Crystal, Symmetry, System, Functional, Remark, Result
"cation–anion codoped Pca2₁ Hf₀.₅Zr₀.₅O₂ (Sc on 6.25% of cation sites, H on 3.12% of anion sites)", -, "0 GPa, Hf₁₅Zr₁₅Sc₂O₆₂H₂ quasirandom supercell, single configuration, single domain, 1-axis on the long axis, 3-axis on the polarization vector as defined from cubic fluorite", r²SCAN, not checked against measurements, piezoelectric constant e33 -1.20 C/m²; piezoelectric constant e31 -1.71 C/m²; piezoelectric constant e32 -1.57 C/m²; piezoelectric constant e15 -0.28 C/m²; piezoelectric constant e24 0.59 C/m²
α-cristobalite SiO₂(101) slab with 4.9 single Si–OH groups per square nanometer of surface, -, "reaction O-Al(OiPr)2* + H2O → O-Al(OH)(OiPr)* + iPrOH (co-reactant's ligand exchange; following O-H* + Al(OiPr)3 → O-Al(OiPr)2* + iPrOH; the grafted Al is bonded to one O and one OH of the surface), in-plane supercell area of 1.63 nm²", r²SCAN+rVV10, -, "Al-O distance at the transition state (a bond that the reaction forms) 1.81 Å; H-O distance at the transition state (a bond that the reaction forms, shorter of two) 1.14 Å; H-O distance at the transition state (a bond that the reaction forms, longer of two) 1.28 Å; O-H distance at the transition state (a bond that the reaction breaks, shorter of two) 1.14 Å; O-H distance at the transition state (a bond that the reaction breaks, longer of two) 1.31 Å; Al-O distance at the transition state (a bond that the reaction breaks) 1.84 Å"
adsorbate-free (0001) surface of the α polymorph of Al₂O₃, -, "band of the Mo-O stretch of O bonded to two Al and Mo (mixed with the Al-O stretch of O bonded to two Al and Mo; one mode per cell) at the reacting site after the step MoCl5 → MoCl4* + Cl*, in-plane cell area of 1.4 nm²", GGA-PBEsol, the product may have lower forms, mean length of the stretching bonds 1.880 Å
wurtzite Zn₀.₆₇Mg₀.₃₃O:Ga with 4.17% cation-site substitution and 2.08% of cation sites vacant for charge compensation, -, "fully relaxed, single Zn₂₉Mg₁₆Ga₂O₄₈ SQS", r²SCAN+rVV10, -, mean Bader charge of Zn 1.28 e; mean Bader charge of Mg 1.74 e; mean Bader charge of Ga 1.91 e; mean Bader charge of O -1.43 e
reaction Ir(cod)(Cp)* → Ir(cod)* + (Cp)* on Ir(211) precovered with 7.7 NH per nm², -, "1.82 nm² cell, cod: 1,5-cyclooctadiene", rev-vdW-DF2, a lower path may have been missed; DFT didn't follow the whole path, Ir-C distance in the transition state (breaking bond) 2.95 Å; magnitude of the transition state's imaginary frequency (rigid slab) 39 cm-1; net Bader charge on the adsorbate in the transition state 0.05 e; zero-point correction to the forward barrier -0.07 eV
a-InGaZnO (In:Ga:Zn = 2:3:1), -, "O atom (bonded to 2 In and 2 Ga; 3.11 Å from the defect) at an O vacancy (charge +2; the missing O was bonded to 2 In and 2 Zn; nearest metals In at 1.8 Å, Zn at 2.0 Å, Zn at 2.3 Å, In at 3.0 Å and Ga at 3.3 Å)", r²SCAN, such values missed their lab check; a learned potential made the glass, quadrupole coupling C_Q of ¹⁷O 2.48 MHz; field-gradient asymmetry η 0.12
perovskite BaZrO₃ with 2 substitutional N_O and 1 V_O in 8 formula units, -, "lowest-energy config. found, stress = 0, SG P1, pseudocubic a ≤ b ≤ c, single domain, 0 K, const. strain", LDA, "not checked against measurements; functionals disagree on whether it's polar; the cell is polar, so this may be a frozen ferroelectric's response", "permittivity between fields of ±1 MV/cm (along a) 41.4; polarization induced by 1 MV/cm (along a, in the stiffer sense) 3.54 μC/cm²; energy density stored at 1 MV/cm (along a, in the stiffer sense) 1.76 J/cm³; polarization induced by 1 MV/cm (along a, in the softer sense) 3.62 μC/cm²; energy density stored at 1 MV/cm (along a, in the softer sense) 1.82 J/cm³"
amorphous In-Zn-O with In:Zn = 1:2, -, "Zn atom (bonded to 4 O; 2.63 Å from the defect) at interstitial H (charge +1; as a hydroxyl; nearest metals Zn at 2.5 Å, Zn at 2.6 Å, Zn at 2.6 Å, Zn at 2.7 Å and Zn at 2.9 Å)", HSE06 on r²SCAN geometries, such values missed their lab check; a learned potential made the glass, quadrupole coupling C_Q of ⁶⁷Zn 22.9 MHz
clean (100) facet of the cubic polymorph of TaN (distorted structure), -, "surface Ta atom (bonded to 5 N, and to Cl and Ti of the adsorbate; 0.5 Å below the adsorbate-free surface's top heavy atom; one of 2 alike) beside intact adsorbed TiCl4, surface coverage 0.65 nm⁻²", RPBE ΔSCF on r²SCAN+rVV10 geometries, "its lab check passed, but had no case like this; the thin slab distorts; the surface is metastable, as it has a lower form; the slab is probably too thin, so it may be 0.4 eV off", core-level Ta 4f7/2 binding-energy shift (relative to the substrate's own line) -0.16 eV
amorphous In-Zn-O with In:Zn = 1:1, -, "O atom (bonded to 2 In and 1 Zn; 3.57 Å from the defect) at an O vacancy holding one H (charge +1; as H on metal; the missing O was bonded to 2 In and 2 Zn; nearest metals Zn at 1.9 Å, In at 2.1 Å, In at 2.2 Å, Zn at 2.3 Å and Zn at 3.0 Å)", r²SCAN, "not checked against measurements; a learned potential made the glass; without the cell's charged background, about 0.2 eV higher per unit of positive charge; with the core hole its sign may differ", initial-state O 1s binding-energy shift (relative to its element's mean in the defect-free film) -0.19 eV; initial-state O 1s binding-energy shift (relative to the same atom without the defect) 0.16 eV
"EtOH adsorbed on 4H-SiC(000-1), with one H on each top C atom", -, "coverage 1.02 per nm², intact", r²SCAN+rVV10, -, net Bader charge on the adsorbate -0.02 e; vacuum level shift on adsorption 0.22 eV
GaAs (gallium monoarsenide), -, "complex of an arsenic vacancy defect and a silicon-on-arsenic substitution (Vac(As)–Si(As)), μ_tot(q = +1) = 1 μB, μ_tot(q = 0) = 0 μB", HSE, one charge is never the lowest (negative U); from an extrapolated curve; such values missed their lab check, "relaxation energy (charge +1, from the geometry of charge 0) 0.73 eV"
MgZnSe2, P-4m2, "Sb on Zn's site, an ordered alloy, with the pure elements as reservoirs", r²SCAN+rVV10 with HSE06 band edges, not checked against measurements, formation energy with Fermi level in mid gap 2.51 eV; most stable charge with Fermi level in mid gap 1 e
"hydroxylated monoclinic HfO2(001), with 7.6 bridging OH per nm²", -, "band of the Hf-Cl stretch of Cl bonded to two Hf (one mode per cell) at the reacting site after the step O-H* + HfCl4 → O-HfCl3* + HCl, 1.1 nm² cell", GGA-PBEsol, the product may have lower forms, mean length of the stretching bonds 2.428 Å
a bilayer of GaSe-type GaInS2 (S-Ga-In-S from the bottom) on SnSe2 midway between AbC AccA and AbC BaaB stacking, -, "sites lettered from the bottom, anions in capitals, strained to a common lattice", rev-vdW-DF2, not checked against measurements; sensitive to the choice of valence shells, energy relative to AbC AccA stacking 14.57 meV per unit cell; interlayer spacing between the facing atomic planes 3.193 Å
individual Nb adatom at the Ru(0001) B-step with triangular microfacets, -, -, transition-state theory on PBEsol, the same calculation in r2SCAN+rVV10 missed its lab check on barriers, rate per path of descending the step by a hop (25 °C) 1.8e-05 s⁻¹; rate per path of descending the step by a hop (100 °C) 0.049 s⁻¹; rate per path of descending the step by a hop (250 °C) 410 s⁻¹; rate per path of descending the step by a hop (400 °C) 60000 s⁻¹
fluorinated m-HfO₂(-111) with 18.3 F/nm², -, "reaction Hf(C2H5)* + F* + Zn(C2H5)2(g) → Hf(C2H5)2* + ZnF(C2H5)(g) at a top Hf atom (originally bonded to 6 F; already out on the surface, 6.3 Å from its lattice site), rebuilt surface, 1.31 nm² simulation cell", RPBE//r²SCAN+rVV10, "not checked against measurements; the surface has many rebuilt forms, and lower ones may exist; the surface is metastable, as it has a lower form", reaction energy of the ligand's uptake 1.45 eV
ceria (CeO2), No. 225, gold atom occupying a cerium lattice site, r²SCAN, -, "distance from the Au atom to its nearest neighbour, O (charge -1) 1.97 Å; displacement of the Au atom from the lattice site (charge -1) 1.13 Å; distance from the Au atom to its nearest neighbour, O (charge -2) 2.01 Å; displacement of the Au atom from the lattice site (charge -2) 1.11 Å"
freestanding 1LG, -, "one impact of a neutral 25 eV Cl atom, target at 0 K, bombarded at normal incidence, line of incidence 1.10 and 1.11 Å from two C atoms in the top surface plane, depth zero at the highest host atom, negative on the vacuum side", r²SCAN molecular dynamics, "one trajectory, not a mean", gain in potential energy (at 52.9 fs) 14.04 eV; gain in potential energy (at 73 fs) 9.70 eV; gain in potential energy (at 90 fs) 10.61 eV; gain in potential energy (at 131.9 fs) 9.63 eV
"amorphous Si₂N₂O with NH₂, OH and NH surface densities of 1.7, 3.4 and 3.4 nm⁻², respectively", -, "etch step (*NH)2(*O)SiF + HCl(g) → (*NH)(*O)SiClF + *NH2 (HCl breaking the Si-N back bond), reactant geometry at the Si center: r(Si-F) = 1.59 Å, r(Si-O) = 1.64 Å, r(Si-N) = 1.69, 1.71 Å, the 1.71 Å bond dissociates, in-plane cell area 1.18 nm²", rev-vdW-DF2//r²SCAN+rVV10, "r2SCAN+rVV10 missed its lab check on barriers; a higher saddle may lie on the way; a proton is already shared or passed in the adsorbed state; its edge-sharing tetrahedra may be unusually reactive; one patch of a glass that a learned potential made; one site of one small amorphous model; the saddle covers only a later part of the step; the surface is metastable, as it has a lower form", activation barrier (from the adsorbed state) 0.97 eV
LuAlSi, Cmcm, "(011) top surface, current along [100], single crystal with fully diffuse surfaces", r²SCAN + a Boltzmann size-effect model, not checked against measurements; its bulk resistivity comes from a calculation that missed its lab check, square-wire resistivity at 295 K (5 nm wide) 30.5 μΩ cm; square-wire resistivity at 295 K (10 nm wide) 20.7 μΩ cm; square-wire resistivity at 295 K (20 nm wide) 15.5 μΩ cm
GaN (gallium mononitride), -, "complex of a gallium vacancy defect and a silicon-on-gallium substitution (Vac(Ga)–Si(Ga)), μ_tot(q = 0) = 2 μB, μ_tot(q = -1) = 1 μB", r²SCAN, the spin is unsure; such values missed their lab check, emission width at 0 K (electron capture at charge 0) 0.31 eV; emission width at 0 K (hole capture at charge -1) 0.33 eV
"Si(100)-(2×1), with one H on each dimer atom", -, "reaction Si-H* + SiH2(NHtBu)2 → Si-NHtBu* + SiH3(NHtBu) (ligand's swap with surface hydrogen), 1.18 nm² cell", RPBE//r²SCAN+rVV10, not checked against measurements, "activation barrier (from the adsorbed state) 2.05 eV; transition-state energy (relative to the separated reactants) 2.43 eV; reverse barrier (from the adsorbed products) 1.70 eV; overall barrier (largest rise from any state to a later one, desorption included) 2.43 eV"
reaction NiCpN* → NiN* + (Cp)* on Al-terminated Ni2Al3(10-11), -, -, rev-vdW-DF2, "this method missed its lab check; the surface itself rearranges; only an estimate, as no saddle converged; further bonds break past the saddle", activation barrier from the adsorbed reactant 0.93 eV
a-InGaZnO (In:Ga:Zn = 5:1:3), -, "O atom (bonded to 3 In and 1 Zn; 3.00 Å from the defect) at an O vacancy holding one H (charge -1; as H on metal; the missing O was bonded to 2 In and 2 Zn; nearest metals Zn at 1.7 Å, Zn at 2.0 Å, In at 2.3 Å, In at 2.4 Å and Ga at 3.5 Å)", r²SCAN, "such values missed their lab check; a learned potential made the glass; it may ionize in a larger cell; metals trap two of the electrons, and in HSE06 such forms are almost never as stable as charge +1; the sign means little, as η is near 1", quadrupole coupling C_Q of ¹⁷O -1.87 MHz; field-gradient asymmetry η 0.95
Pd adatom on single-layer 1T-PtSe₂, -, -, transition-state theory on HSE06//r²SCAN+rVV10 with r²SCAN+rVV10's prefactor, the same calculation in r2SCAN+rVV10 missed its lab check on barriers, rate per path of hopping in the easiest direction (25 °C) 6.5e+09 s⁻¹; rate per path of hopping in the easiest direction (100 °C) 2e+10 s⁻¹; rate per path of hopping in the easiest direction (250 °C) 6.9e+10 s⁻¹
a-Si₃N₄ with NH₂ and NH surface densities of 4.3 and 4.3 nm⁻², -, "band of the N-H stretch of weakly hydrogen-bonded NH bonded to Hf and two Si (one mode per cell) at the reacting site after the step N-H* + Hf(NMe2)4 → N-Hf(NMe2)3* + HNMe2, in-plane cell area of 1.2 nm²", rev-vdW-DF2, "such values missed their lab check in r2SCAN+rVV10; one small patch, and a learned potential made the glass; the product may have lower forms", harmonic wavenumber 3166 cm-1
a-InGaZnO (In:Ga:Zn = 5:1:6), -, "Zn atom (neighbours O at 1.99, 2.06 and 2.07 Å; H at 1.64 Å; nearest metal In at 2.90 Å; 1.64 Å from the defect) at an O vacancy with one H 2.7 Å away (charge -1; as H on metal; the missing O was bonded to 1 In, 1 Ga and 1 Zn; the metals nearest to the vacant site are Ga at 1.6 Å, Zn at 1.7 Å, In at 2.3 Å, Zn at 3.2 Å and Zn at 3.7 Å)", r²SCAN, "not checked against measurements; a learned potential made the glass; it may ionize in a larger cell; metals trap two of the electrons, and in HSE06 such forms are almost never as stable as charge +1; without the cell's charged background, about 0.2 eV higher per unit of positive charge; with the core hole its sign may differ", initial-state Zn 1s binding-energy shift (relative to its element's mean in the defect-free film) 0.11 eV; initial-state Zn 1s binding-energy shift (relative to the same atom without the defect) -0.11 eV
"Nb adatom on a free-standing 1T-SnS₂ monolayer with a nearest-neighbour S divacancy across the layer, one vacancy in the top and one in the bottom face", -, -, HSE06+rVV10 on r²SCAN+rVV10 geometries, the same calculation in r2SCAN+rVV10 missed its lab check, energy relative to the free atom (at the transition state for passing through) -5.00 eV; energy relative to an adatom on the pristine sheet (at the transition state for passing through) 0.37 eV
baddeleyite (zirconium(IV) oxide), -, "arsenic-on-oxygen substitution (As(O)), O site type: 3 × Zr at mean 2.09 Å, spin polarization 0 μB at q = +3 and 1 μB at q = +2, metastable minimum used for q = +3", DD-r²SCAN, it has rearranged away from the named sites; one charge is never the lowest (negative U); such values missed their lab check, "relaxation energy (charge +3, from the geometry of charge +2) 1.69 eV; Huang Rhys factor (charge +3, from the geometry of charge +2) 34; effective phonon energy (charge +3, along the +3/+2 configuration coordinate) 47 meV; relaxation energy (charge +2, from the geometry of charge +3) 1.47 eV; Huang Rhys factor (charge +2, from the geometry of charge +3) 53; effective phonon energy (charge +2, along the +3/+2 configuration coordinate) 24 meV"
W on the Ru site at the coincidence interface between RuAl(110) and O-terminated α-quartz SiO₂(0001), -, "substitutional on Ru (2.5 Å from the interface plane, one solute per 1.26 nm²), 10:6 commensurate cells, misorientation 0°, SiO₂ strains 1.1% and -1%", r²SCAN, "not checked against measurements; an idealized interface, with no sites tried inside the SiO2; the partner has distorted; may not be fully relaxed; the host has moments that may be an artifact; the interface was relaxed in a higher electronic state", segregation energy from a substitutional site in bulk RuAl (negative if bound) -2.56 eV
NbAs (niobium monoarsenide), I4₁md, "freestanding [100]-oriented nanowire, 1.65 nm in diameter,, 42-atom Nb₂₁As₂₁ repeat unit, axial transport at 300 K", PBEsol on rescaled r²SCAN geometries, "not checked against measurements; partly reconstructed from the ideal cut; its moments gain little, and may vanish with more k-points", ballistic conductance (Fermi level shifted by -0.2 eV) 6.82 G₀; ballistic conductance (Fermi level shifted by -0.1 eV) 6.70 G₀; ballistic conductance (Fermi level shifted by +0.1 eV) 5.94 G₀; ballistic conductance (Fermi level shifted by +0.2 eV) 5.59 G₀